DFT (PBEsol) predicts that the band of the symmetric C-H stretch of CH2 bonded to C and N (mixed with the symmetric C-H stretch of CH3 bonded to C; one mode per cell) at the reacting site after the step O-H* + SiMe3(NEt2) → O-SiMe2(NEt2)* + CH4 on Q³ α-cristobalite SiO2(101) surface (4.9 SiOH nm⁻²) (1.6 nm² cell) (remark: not checked against measurements; the product may have lower forms) has an infrared intensity I_⊥ (per cell, field perpendicular to the surface plane) of 0.8 km/mol. r2SCAN+rVV10 gives the band of the antisymmetric deformation of GeH3 bonded to Ge (4 modes per cell) at the reacting site after the step Ge2H6(g) → GeH3* + GeH3* (at two bonded surface atoms (bare Ge and bare Ge)) on Si(110) slab with H atoms on the remaining surface sites (1.3 nm² cell) (remark: not checked against measurements; the product may have lower forms) an infrared intensity I_⊥ (per cell, field perpendicular to the surface plane) of 3.7 km/mol. r2SCAN+rVV10 predicts that the band of the torsion of OH bonded to Ga (one mode per cell) at the reacting site before the step O-H* + SiH3(NiPr2) → O-SiH3* + HNiPr2 on a-InGaZnO4 with 6.9 surface OH sites per nm² (1.2 nm² cell) (remark: not checked against measurements; one small patch, and a learned potential made the glass) has an infrared intensity I_⊥ (per cell, field perpendicular to the surface plane) of 22 km/mol. DFT (PBEsol) gives the band of the antisymmetric C-H stretch of CH3 bonded to Si (6 modes per cell) at the reacting site before the step SiMe3* → SiMe2* + Me* (earlier: SiMe3(NMe2) dissociates at its bond to NMe2) on adsorbate-free Ir(111) (1.0 nm² cell) (remark: not checked against measurements) an infrared intensity I_⊥ (per cell, field perpendicular to the surface plane) of 15 km/mol. r2SCAN+rVV10 gives the band of the rock of CH2 bonded to C and Ru (mixed with the skeletal bend at CH bonded to two C, Pt and Ru; Ru-C stretch of CH bonded to two C, Pt and Ru; the lower in wavenumber of 2 such; one mode per cell) at the reacting site after the step Pt(MeCp)Me3 → C9H15Pt* + H* (Pt(MeCp)Me3 dissociates at a C-H bond of the ring's methyl) on adsorbate-free Ru(0001) (1.0 nm² cell) (remark: not checked against measurements; the product may have lower forms) an infrared intensity I_⊥ (per cell, field perpendicular to the surface plane) of 0.0 km/mol. DFT (PBEsol) gives the band of the torsion of OH bonded to Ga (the highest in wavenumber of 3 such; one mode per cell) at the reacting site after the step O-H* + MoO2Cl2 → O-MoO2Cl* + HCl on OH/H-terminated GaAs(110) (one OH on each surface Ga, one H on each surface As) (1.4 nm² cell) (remark: not checked against measurements; the product may have lower forms; rough, from few k-points) an infrared intensity per cell, sum of the two in-plane polarizations of 29 km/mol. r2SCAN+rVV10 predicts that the band of the antisymmetric C-H stretch of CH3 bonded to N (the higher in wavenumber of 2 such; one mode per cell) at the reacting site after the step SiMe3(NMe2) → SiMe3* + NMe2* on m-ZrO2(-111) surface without adsorbates (1.3 nm² cell) (remark: not checked against measurements; the product may have lower forms) has an infrared intensity I_⊥ (per cell, field perpendicular to the surface plane) of 3.7 km/mol. r2SCAN+rVV10 gives the band of the symmetric Ge-H stretch of GeH3 bonded to Ge (one mode per cell) at the reacting site after the step GeH4(g) → GeH3* + H* (at the two atoms of one dimer (bare Ge and bare Ge)) on bare Ge(001)-2×1 (2.6 nm² cell) (remark: not checked against measurements; the product may have lower forms) an infrared intensity I_⊥ (per cell, field perpendicular to the surface plane) of 32 km/mol. r2SCAN+rVV10 gives the band of the bend of OH bonded to two Hf (the higher in wavenumber of 2 such; 3 modes per cell) at the reacting site before the step N-H* + HfCl4 → N-HfCl3* + HCl on aminated m-HfO2(001) (bridging NH2: 3.8 nm⁻², bridging OH: 3.8 nm⁻²) (1.1 nm² cell) (remark: not checked against measurements) an infrared intensity I_⊥ (per cell, field perpendicular to the surface plane) of 1.3 km/mol. DFT (PBEsol) predicts that the band of the symmetric C-H stretch of CH3 bonded to Si (2 modes per cell) at the reacting site after the step O-H* + O-SiMe2(NMe2)* → (O)2SiMe2* + HNMe2 (earlier: SiMe2(NMe2)2 binds at O-H and loses NMe2 as HNMe2) on surface-hydroxylated α-Al2O3(0001) with bridge-bonded OH at an areal density of 15.3 nm⁻² (1.4 nm² cell) (remark: not checked against measurements; the product may have lower forms) has an infrared intensity I_⊥ (per cell, field perpendicular to the surface plane) of 14 km/mol. rev-vdW-DF2 predicts that the band of the N-H stretch of weakly hydrogen-bonded NH bonded to two Si (one mode per cell) at the reacting site after the step N-H* + SiCl4 → N-SiCl3* + HCl on (0001)-oriented β-Si3N4 with 6.0 NH2 and 6.0 NH surface species per nm² (1.5 nm² cell) (remark: not checked against measurements; the product may have lower forms) has an infrared intensity I_⊥ (per cell, field perpendicular to the surface plane) of 12 km/mol. DFT (PBEsol) predicts that the band of the C-H stretch of CH3 bonded to N (the 2nd highest in wavenumber of 3 such; one mode per cell) at the reacting site after the step SiMe3(NMe2) → SiMe3* + NMe2* on bare hexagonal La2O3(0001) (1.2 nm² cell) (remark: not checked against measurements; the product may have lower forms) has an infrared intensity I_⊥ (per cell, field perpendicular to the surface plane) of 0.1 km/mol. DFT (PBEsol) gives the band of the rock of NH2 bonded to two Mo (one mode per cell) at the reacting site after the step NH3 → NH2* + H* (NH3 dissociates at a bond to H) on adsorbate-free Mo(110) (1.1 nm² cell) (remark: not checked against measurements; the product may have lower forms) an infrared intensity I_⊥ (per cell, field perpendicular to the surface plane) of 0.0 km/mol. rev-vdW-DF2 gives the band of the Al-O stretch of OH bonded to Al (mixed with the bend of OH bonded to Al; 3 modes per cell) at the reacting site before the step O-H* + SiMe3(NMe2) → O-SiMe3* + HNMe2 on OH/H-terminated AlN(10-10) (one OH on each surface Al, one H on each surface N) (0.9 nm² cell) (remark: not checked against measurements) an infrared intensity I_⊥ (per cell, field perpendicular to the surface plane) of 160 km/mol.